DFT results

1. Co2PtTi (space group P4/mmm, no. 123), neutral Co_{Pt}, 32-site supercell, all Δμ = 0 relative to the elemental phases: GGA-PBEsol (remark: doubtful: the cells may be in different spin or electronic states, so their differences needn't come from the stated change) defect formation energy 1.4 eV
2. AuCo2Se4 (space group I4_1/amd, no. 141), neutral V_{Co}, 28-site supercell, all Δμ = 0 relative to the elemental phases: HSE (remark: doubtful: it includes the strain energy of another functional's geometry) defect formation energy 3.3 eV
3. Li14P2N6O3 (space group P-3), neutral Li vacancy (9-fold site), 25-atom cell, from the pure elements: GGA-PBEsol defect formation energy 2.2 eV
4. Al9Cu4Ni2 (space group P-3m1, no. 164), neutral V_{Cu} (next to 8 Al and 3 Cu), 45-site supercell, all Δμ = 0 relative to the elemental phases: HSE (remark: doubtful: it includes the strain energy of another functional's geometry) defect formation energy 0.7 eV
5. NiSb4SnTi10 (space group C2, no. 5), neutral V_{Ti} (6-fold site), 32-site supercell, all Δμ = 0 relative to the elemental phases: r²SCAN defect formation energy 1.7 eV
6. Sb2Sc6W (space group P31m, no. 157), neutral V_{Sb}, 27-site supercell, all Δμ = 0 relative to the elemental phases: vdW-DF3-opt1 (remark: doubtful: it includes the strain energy of another functional's geometry) defect formation energy 3.9 eV
7. AlGa3In2N6 (space group R3, no. 146), neutral Ga_{In} (site 1 of 2), 24-site supercell, all Δμ = 0 relative to the elemental phases: r²SCAN defect formation energy -1.3 eV
8. CdO (space group P6_3mc, no. 186), neutral O_{i}, supercell size: 32 atoms, chemical potential limit: O-rich: LDA (remark: doubtful: it includes the strain energy of another functional's geometry) defect formation energy 1.1 eV
9. Ni5Se2Si, neutral Ni_{Se} in a sheet, 32-site supercell, all Δμ = 0 relative to the elemental phases: r²SCAN (remark: doubtful: the cells may be in different spin or electronic states, so their differences needn't come from the stated change) defect formation energy 3.1 eV
10. CaGaSn (space group P6_3/mmc, no. 194), neutral V_{Ca} (next to 6 Sn), 36-site supercell, all Δμ = 0 relative to the elemental phases: SevenNet-0 (machine-learned potential) defect formation energy 2.2 eV
11. AsSc5Se4 (space group Immm, no. 71), neutral V_{Se} (site 1 of 2), 30-site supercell, all Δμ = 0 relative to the elemental phases: LDA (remark: doubtful: it includes the strain energy of another functional's geometry) defect formation energy 4.1 eV
12. Bi5Ca2In (space group I4/mmm, no. 139), neutral Ca_{Bi} (next to 6 Bi, 4 Ca and 2 In), 32-site supercell, all Δμ = 0 relative to the elemental phases: LDA (remark: doubtful: it includes the strain energy of another functional's geometry) defect formation energy -0.8 eV
13. Ca2CoO6Te (space group P2_1/c, no. 14), neutral Ca_{Co}, 40-site supercell, all Δμ = 0 relative to the elemental phases: GGA-PBEsol defect formation energy -4.8 eV
14. Ta8Mo (space group I4/mmm), neutral H interstitial, 27-atom cell, from the pure elements: PET-OMAD-S (machine-learned potential) defect formation energy -0.6 eV
15. CaCu4La2Si4 (space group Immm, no. 71), neutral V_{La}, 33-site supercell, all Δμ = 0 relative to the elemental phases: GGA-PBEsol defect formation energy 4.6 eV
16. Pt5RuTi2 (space group Pbam, no. 55), neutral Ti_{Pt} (site 3 of 3), 32-site supercell, all Δμ = 0 relative to the elemental phases: r²SCAN defect formation energy -0.5 eV